Calculated properties

Formula  Space group  Case  Theory  Result
tetragonal Hf5Rh4Zn intermetallic  #123  point defect Zr_{Hf} (site 1 of 3), 1 in 20  PET-MAD-S 1.6 (machine-learned potential)  substitution energy 0.1 eV
rhombohedral Zr2Nb2CN3  #160  -  SevenNet-0 (machine-learned potential)  lowest optical-branch frequency at the BZ center (negative for an imaginary mode) 91.16 cm^-1